Crystal & Case & Method & Remark & Result \\
\hline
gaseous Ru(acac) & name: (acetylacetonato)ruthenium & ωB97M-V//ωB97X-D3(BJ) & not checked against measurements; a ground state's spin is unsure & vertical ionization energy 6.60 eV; adiabatic ionization energy 6.54 eV; adiabatic electron affinity 0.54 eV \\
gaseous AsClBr2 & name: dibromochloroarsine & PBE0-D3(BJ)//ωB97X-D3(BJ) & - & vertical ionization energy 10.10 eV \\
gaseous SiCl2(OMe) & name: dichloro(methoxo)silicon & B2GP-PLYP-D3(BJ)//ωB97X-D3(BJ) & not checked against measurements & vertical ionization energy 8.59 eV; adiabatic ionization energy 7.20 eV; vertical electron affinity 1.33 eV; adiabatic electron affinity 2.48 eV; anion vertical detachment energy 3.42 eV \\
gaseous SiCl2(NMe3) & name: dichloro(trimethylamine)silicon & r2SCAN-D4//ωB97X-D3(BJ) & not checked against measurements & vertical ionization energy 7.87 eV; adiabatic ionization energy 7.07 eV; adiabatic electron affinity (the anion is in loosely held pieces) 0.26 eV; anion vertical detachment energy (the anion is in loosely held pieces) 2.98 eV \\
gaseous Mo(NtBu)2(NH2) & name: amidobis(tert-butylimido)molybdenum & B2GP-PLYP-D3(BJ)//ωB97X-D3(BJ) & not checked against measurements & vertical ionization energy 6.76 eV; adiabatic ionization energy 6.25 eV; vertical electron affinity 0.82 eV; adiabatic electron affinity 1.05 eV \\
gaseous GaH2(PH3) & name: dihydrido(phosphine)gallium & CCSD(T)//ωB97X-D3(BJ) & not checked against measurements & vertical ionization energy 6.71 eV; adiabatic ionization energy 5.92 eV; vertical electron affinity 0.51 eV; adiabatic electron affinity 0.99 eV; anion vertical detachment energy 1.36 eV \\
gaseous NiBr & name: nickel monobromide & r2SCAN-D4//ωB97X-D3(BJ) & not checked against measurements; an electronic state is unsure & vertical ionization energy 8.57 eV \\
gaseous GeHMe & name: hydrido(methyl)germanium & ωB97M-V//ωB97X-D3(BJ) & not checked against measurements & vertical ionization energy 8.76 eV; adiabatic ionization energy 8.35 eV; vertical electron affinity 0.63 eV; adiabatic electron affinity 0.70 eV; anion vertical detachment energy 0.73 eV \\
gaseous Cu(OAc) & name: (acetato)copper & CCSD(T)//ωB97X-D3(BJ) & not checked against measurements & vertical ionization energy 9.15 eV; adiabatic ionization energy 8.71 eV; vertical electron affinity 0.83 eV; adiabatic electron affinity (the anion is rearranged) 1.07 eV; anion vertical detachment energy (the anion is rearranged) 1.93 eV \\
gaseous Ru(allyl)Cl(CO)3 & name: (allyl)tricarbonylchlororuthenium & PBE0-D3(BJ)//ωB97X-D3(BJ) & not checked against measurements & vertical ionization energy 9.11 eV; adiabatic ionization energy 8.48 eV; adiabatic electron affinity (the anion is rearranged) 1.25 eV; anion vertical detachment energy (the anion is rearranged) 2.73 eV \\
gaseous PtOF & name: fluorooxoplatinum & r2SCAN-D4//ωB97X-D3(BJ) & not checked against measurements; a ground state's spin is unsure & vertical ionization energy 10.82 eV; adiabatic ionization energy 10.69 eV; vertical electron affinity 3.61 eV; adiabatic electron affinity 3.63 eV \\
gaseous MoSF3 & name: trifluorosulfidomolybdenum & CCSD(T)//ωB97X-D3(BJ) & not checked against measurements & vertical ionization energy 8.76 eV; adiabatic ionization energy 8.47 eV; vertical electron affinity 1.93 eV; adiabatic electron affinity 2.57 eV; anion vertical detachment energy 2.97 eV \\
gaseous MoCp2(NH2)2 & name: diamidobis(cyclopentadienyl)molybdenum & r2SCAN-D4//ωB97X-D3(BJ) & not checked against measurements & vertical ionization energy 6.13 eV; adiabatic ionization energy (the cation is rearranged) 5.89 eV \\
gaseous ZrO & name: zirconium monoxide & CCSD(T)//ωB97X-D3(BJ) & not checked against measurements; a ground state's spin is unsure; not a one-electron transition, so may not be a spectrum's first strong band & vertical ionization energy 6.88 eV \\
gaseous TeH(OMe) & name: hydrido(methoxo)tellurium & PBE0-D3(BJ)//ωB97X-D3(BJ) & not checked against measurements & vertical ionization energy 8.58 eV; adiabatic ionization energy 8.26 eV; adiabatic electron affinity 0.83 eV; anion vertical detachment energy 1.71 eV \\
gaseous Co(CO)2 & name: dicarbonylcobalt & r2SCAN-D4//ωB97X-D3(BJ) & - & vertical ionization energy 7.37 eV; adiabatic ionization energy 7.34 eV \\
gaseous [Al(NMe2)3]2 & name: tris(dimethylamido)aluminium dimer & B2GP-PLYP-D3(BJ)//ωB97X-D3(BJ) & - & vertical ionization energy 7.34 eV \\
gaseous HfCl3(NEtMe) & name: trichloro(ethylmethylamido)hafnium & ωB97M-V//ωB97X-D3(BJ) & not checked against measurements & vertical ionization energy 9.04 eV; adiabatic ionization energy 8.44 eV; adiabatic electron affinity 0.60 eV; anion vertical detachment energy 1.62 eV \\
gaseous TaO(OH)2 & name: dihydroxooxotantalum & r2SCAN-D4//ωB97X-D3(BJ) & not checked against measurements & vertical ionization energy 8.32 eV; adiabatic ionization energy 7.73 eV; vertical electron affinity 0.85 eV; adiabatic electron affinity 0.98 eV; anion vertical detachment energy 1.08 eV \\
gaseous Te(CF3) & name: (trifluoromethyl)tellurium & ωB97M-V//ωB97X-D3(BJ) & not checked against measurements & vertical ionization energy 9.42 eV; adiabatic ionization energy 9.27 eV; vertical electron affinity 2.48 eV; adiabatic electron affinity 2.60 eV; anion vertical detachment energy 2.70 eV \\
gaseous BrF & name: bromine monofluoride & B2GP-PLYP-D3(BJ)//ωB97X-D3(BJ) & not checked against measurements & vertical ionization energy 11.69 eV; adiabatic ionization energy 11.60 eV; vertical electron affinity 0.92 eV; adiabatic electron affinity 2.36 eV; anion vertical detachment energy 4.17 eV \\
gaseous SiH2(NH2) & name: amidodihydridosilicon & CCSD(T)//ωB97X-D3(BJ) & not checked against measurements & vertical ionization energy 7.54 eV; adiabatic ionization energy 6.66 eV; vertical electron affinity 0.25 eV; adiabatic electron affinity 0.99 eV; anion vertical detachment energy 1.71 eV \\
gaseous SiHF3 & name: trifluorosilane & CCSD(T)//ωB97X-D3(BJ) & - & vertical ionization energy 14.59 eV; adiabatic ionization energy 12.94 eV \\
gaseous SnMe3(dmae) & name: (2-dimethylaminoethoxo)trimethyltin & B2GP-PLYP-D3(BJ)//ωB97X-D3(BJ) & not checked against measurements & vertical ionization energy 8.44 eV; adiabatic ionization energy 7.17 eV \\